formula; space group; system; method; remark; result
tetragonal CrPd14Ag; P4/mmm; -; DFT (r2SCAN); -; "DOS near EF (about ±0.4 eV) 1.230 states/eV per atom; spin polarization near EF 30.83 %; largest on-site spin moment 3.366 μB"
trigonal MnPt2Ni9; P-3m1; -; DFT-PBEsol; -; "DOS near EF (about ±0.4 eV) 1.329 states/eV per atom; spin polarization near EF -35.74 %; Hill shear modulus 99.87 GPa; isotropic Young's modulus in the Voigt–Reuss–Hill (VRH) scheme 260.4 GPa; elastic stiffness c11 388.8 GPa; elastic stiffness c12 156.9 GPa"
tetragonal HfZrAu2Ge4; P4mm; -; r2SCAN+SOC; -; DOS near EF (about ±0.4 eV) 0.407 states/eV per atom
rhombohedral Al4Zr2C5; R-3m; Cl on the C site (next to 3 Al and 3 Zr), substitution level 1/20; DFT (r2SCAN); -; DOS near EF (about ±0.4 eV) 0.117 states/eV per atom
orthorhombic Mg6ZnGa; Amm2; Cd on the Ga site, substitution level 1/8; hybrid DFT (HSE06); -; DOS near EF (about ±0.4 eV) 0.327 states/eV per atom
tetragonal InAl8; I4/mmm; neutral In-on-Al antisite defect (next to 10 Al and 2 In), 27-atom supercell; vdW-DF2; doubtful; DOS near EF (about ±0.4 eV) 0.453 states/eV per atom
TiTe2; P63mc; S substituting for Te (site 1 of 2), 1 in 16; rev-vdW-DF2; -; DOS near EF (about ±0.4 eV) 0.529 states/eV per atom
Mn3Fe2Pd2Ni3; P4mm; Zn substituting for Mn (site 2 of 3), 8.33% Zn; DFT (r2SCAN); -; "DOS near EF (about ±0.4 eV) 0.502 states/eV per atom; spin polarization near EF -47.92 %; total magnetic moment per cell 77.39 μB; largest on-site spin moment 3.833 μB"